DFT results

bare, unpassivated NiSi(010) (space group No. 62, Pnma setting, b shortest), surface Si atom (bonded to 4 Ni, and to C of the adsorbate; level with the adsorbate-free surface's top heavy atom) beside reacted CF3 (split into CF2 (on Si) and F (on Si)), surface coverage 0.89 nm⁻² | r2SCAN+rVV10 (remark: the thin slab distorts; the surface is metastable, as it has a lower form; other products may be lower) | shortest bond length Si-Ni: 2.31 Å | longest bond length Si-Ni: 2.36 Å | bond length Si-C (to the adsorbate): 1.99 Å
(2×2)-O/Ru(0001) (0.25 ML, hcp hollow), surface Ru atom (bonded to 9 Ru, and to Si of the adsorbate; 1.2 Å below the adsorbate-free surface's top heavy atom) beside reacted SiCl4 (split into Cl2Si (on O and Ru) and 2 × Cl (on Ru)), surface coverage 0.99 nm⁻² | RPBE ΔSCF on r2SCAN+rVV10 geometries (remark: its lab check passed, but had no case like this; other products may be lower) | core-level Ru 3d5/2 binding energy (from the Fermi level, calibrated to one measured line): 279.71 eV | core-level Ru 3d5/2 binding-energy shift (relative to the substrate's own line): -0.29 eV
C [Fd-3m], interstitial He at the intrinsic stacking fault on (111), charge 0 | r2SCAN (VASP) | Bader charge of He (on the lowest site in the fault): -0.1 e | shortest He-C distance (on the lowest site in the fault): 1.699 Å | Bader charge of He (far from the fault): -0.1 e | shortest He-C distance (far from the fault): 1.599 Å | relaxation volume (far from the fault): 4.2 Å³
gaseous LuCl3, name: lutetium trichloride | ωB97M-V without VV10//ωB97X-D3(BJ) | dipole moment: 0.01 D
amorphous InGaZnO4 (cooled at 270 K/ps), O atom (neighbours Ga at 1.96 Å (which has 4 O), Zn at 2.04 Å (4 O), Zn at 2.05 Å (4 O), In at 2.12 Å (5 O); 2.32 Å from the defect) at an O vacancy (charge +2; the missing O was bonded to 2 In and 1 Zn; nearest metals Zn at 2.0 Å, In at 2.5 Å, In at 2.6 Å, Zn at 2.8 Å and Zn at 3.0 Å), 1 eV broadening, energy scale calibrated to ZnO's measured peak | LAK with a full core hole on r2SCAN geometries (remark: such values missed their lab check; a learned potential made the glass; includes a lasting rearrangement of the glass) | onset of the O K-edge absorption (where the cross-section reaches 0.25 Mb): 532.37 eV | centroid of the O K-edge absorption (over 528 to 548 eV): 538.05 eV | peak energy of the O K-edge absorption (1st of 2 peaks): 535.7 eV | peak energy of the O K-edge absorption (2nd of 2 peaks): 537.4 eV
5-layer stack of WSe2 in AbA BcB CaC BcB AbA stacking, sites labeled bottom to top, uppercase for anions and lowercase for cations | HSE06 on r2SCAN+rVV10 geometries (remark: not checked against measurements) | valence band maximum relative to the vacuum above (at Γ): -5.179 eV | share of the valence band maximum on layer 1 from the bottom: 4 % | share of the valence band maximum on layer 2 from the bottom: 24 % | share of the valence band maximum on layer 3 from the bottom: 43 % | share of the valence band maximum on layer 4 from the bottom: 24 % | share of the valence band maximum on layer 5 from the bottom: 4 %
bare W(110), ZrCl4 adsorbed, 1.13 nm² cell | r2SCAN+rVV10 (remark: the adsorbed molecule has a nearly broken bond) | shortest distance from the molecule's Zr to the surface's W: 2.74 Å | shortest distance from the molecule's Cl to the surface's W: 2.55 Å | elongation of the molecule's most stretched Zr-Cl bond on adsorption: 26 % | net Bader charge of the adsorbed molecule: -1.02 e
GaN (10-10) surface, otherwise clean, reaction OH* → O* + H* (decomposition of an adsorbed fragment; the group's H moves to a surface N atom that is three or more bonds from its site, and its O atom bonds to a surface Ga atom that is two bonds from its site) at two bonded surface atoms (Ga-OH and N-H), slab model with a 1.32 nm² lateral cell | transition-state theory on r2SCAN+rVV10 (remark: this method missed its lab check on barriers) | log10 of the rate constant of crossing the barrier in s⁻¹ (700 °C): 4.7 | log10 of the rate constant of crossing the barrier in s⁻¹ (900 °C): 6.0 | log10 of the rate constant of crossing the barrier in s⁻¹ (1100 °C): 6.9
pristine CoSi2(111) terminated by a complete Si–Co–Si triple layer, intact adsorbed SiMe3(OH), surface coverage 0.91 nm⁻² | r2SCAN on r2SCAN+rVV10 geometries | work function with the adsorbate: 3.92 eV
gaseous InMe(SH)⁻, singlet, anion of: methyl(sulfanyl)indium | ωB97X-D3(BJ) | zero-point energy: 1.157 eV | lowest harmonic wavenumber: 58 cm-1 | highest harmonic wavenumber: 3090 cm-1
amorphous SiO2 surface with an OH density of 4.1 nm⁻², reaction O-[C8H11O2Si]* + HfCp(NMe2)3 → O-Hf(C5H5)(NMe2)2* + [C8H11O2Si]NMe2 (HfCp(NMe2)3 = (cyclopentadienyl)tris(dimethylamido)hafnium) at a full inhibitor layer of trimethoxy(phenyl)silane (bound by SiPh(OMe)3 + H* → SiC8H11O2* + CH4O; 2.1 per nm²), less one molecule per cell,, 1.45 nm² of surface per supercell | HSE06-D3(BJ)//r2SCAN+rVV10 (remark: not checked against measurements; one patch of a glass that a learned potential made; the reference layer relaxed to a lower form; the slab has a lower form) | reaction energy (from the separated reactants to the adsorbed products): 0.03 eV | reaction energy (from the separated reactants to the separated products): -0.05 eV
HF-adsorbed a-Al2O3 (2.7 HF/nm², initially bare surface), removal of one surface atom as AlF3(g), periodic surface cell, 1.11 nm² in area | rev-vdW-DF2//r2SCAN+rVV10 (remark: not checked against measurements; a rebuilt layer, which a real surface needn't reach; an upper bound; one patch of a glass that a learned potential made) | removal energy (at the easiest site found, with any ligands taken from the surface): 4.84 eV
gaseous Al(vinyl), name: vinylaluminium | ωB97X-D3(BJ) | Al-C distance (center to ligand): 1.979 Å
non-crystalline In–Ga–Zn oxide with [In]:[Ga]:[Zn] = 5:1:6, O atom (neighbours Zn at 1.91 Å (which has 4 O), In at 2.06 Å (5 O), In at 2.20 Å (6 O), Zn at 2.26 Å (5 O)), quenched structure 2, no defects, broadening of 1 eV, energy axis shifted so the ZnO peak matches experiment | r2SCAN with half a core hole (remark: not checked against measurements; a learned potential made the glass) | peak cross-section of the O K-edge absorption (1st of 4 peaks): 0.84 Mb | peak cross-section of the O K-edge absorption (2nd of 4 peaks): 0.84 Mb | peak cross-section of the O K-edge absorption (3rd of 4 peaks): 0.85 Mb | peak cross-section of the O K-edge absorption (4th of 4 peaks): 0.51 Mb
single Mo adatom on Co(0001) with 0.25 ML Cu substituted into the top layer | RPBE (remark: functionals disagree on its spin; the added element's arrangement is assumed) | distance to the nearest Co atom (at the easiest hop's saddle): 2.15 Å | height above the clean surface's outermost atom (at the easiest hop's saddle): 1.70 Å | Bader charge (at the easiest hop's saddle): 0.37 e | magnitude of its Hirshfeld spin moment (at the easiest hop's saddle): 2.68 μB
gaseous SiH2(NEt2)2, name: bis(diethylamino)silane (BDEAS) | PBE0-D3(BJ)//ωB97X-D3(BJ) (remark: not checked against measurements) | vertical ionization energy: 7.51 eV | adiabatic ionization energy: 7.30 eV
CH3CH2C(O)CHCHCHCH on Rh(111) | rev-vdW-DF2 (remark: this method missed its lab check) | formation energy (against CH4(g), H2O(g) and H2(g)): 5.40 eV
monoclinic HfO2, V_O-V_O, charge +1, spin 1/2, on the O site with 4 Hf at a mean 2.20 Å and the O site with 3 Hf at a mean 2.08 Å, about C1 symmetry, nucleus: Hf with 5 O at 2.03 to 2.23 Å, 3.43 Å from the atom with the most spin | PBEsol on HSE06 geometries | net spin on the atom (in its Voronoi cell): 0.202 electrons
La2Rh2In [P4/mbm], r2SCAN-optimized geometry | LAK + Boltzmann transport with a constant mean free path (remark: the same calculation in r2SCAN missed its lab check) | ordinary weak-field Hall coefficient at 295 K (negative if electron-like) (field along a): -1.91 ×10⁻¹⁰ m³/C | ordinary weak-field Hall coefficient at 295 K (negative if electron-like) (field along c): -3.21 ×10⁻¹⁰ m³/C | ordinary weak-field Hall coefficient at 295 K (negative if electron-like) (averaged over directions): -2.34 ×10⁻¹⁰ m³/C
reaction of the F⁻ anion with SiF3–GeH3 (model compound for SiGe) that cleaves the Si–Ge linkage in water, plus 3 explicit H2O, etchant conc. 1 M, proceeding associatively | LC-ωPBE-D3(BJ)/SMD//B3LYP-D4 (remark: this method missed its lab check; no saddle was found, so a constrained structure stands in for it; in ωB97M-V/SMD it lies below a neighboring minimum, so is no barrier from that side) | Gibbs energy of the first transition state relative to the separated reactants (Si-F forms, 25 °C): 33.7 kJ/mol
decomposition of adsorbed SiH2Br2 to adsorbed SiH2Br and adsorbed Br on the silicon-terminated (10-11) face of hexagonal MoSi2 | harmonic transition-state theory on optB88-vdW//rev-vdW-DF2 (remark: the same calculation in rev-vdW-DF2 missed its lab check on barriers; the saddle is mainly another motion than the bond's breaking; further bonds break past the saddle) | log10 of the forward rate constant in s⁻¹ (200 °C): 9.2 | log10 of the forward rate constant in s⁻¹ (300 °C): 9.6 | log10 of the forward rate constant in s⁻¹ (400 °C): 10.0 | log10 of the reaction probability per collision from the gas (300 °C): -2.0
adsorbed SiClOH on the Ru/Si-terminated (110) surface of CsCl-type RuSi | rev-vdW-DF2 | net Bader charge on the adsorbate: 0.19 e | work function change on adsorption (one adsorbate per 0.97 nm²): -0.16 eV | highest harmonic wavenumber of the adsorbate: 3699 cm-1
CuAu-I ordered In0.5Ga0.5As, Ge_i defect, alloy with ordered site occupancies, in the most stable geometry found along its diffusion pathway | HSE (remark: a rival form or path lies close; not checked against measurements) | relaxation volume (charge +2, Fermi level at the valence band top): 29.9 Å³ | relaxation volume (charge +2, Fermi level at the conduction band bottom): 63.1 Å³
clean Cu(111), tetrakis(ethylmethylamido)hafnium adsorbed on a full inhibitor layer of ethanol (bound by EtOH → C2H5O* + ½ H2; 4.7 per nm²), less one molecule per cell,, 1.48 nm² of surface per supercell | r2SCAN+rVV10 (remark: not checked against measurements) | molecular adsorption energy (negative if bound): -0.96 eV